YSrF₅ (space group C2/c) by evGW0 from r2SCAN -> smallest direct gap from eigenvalue self-consistent GW0 12.10 eV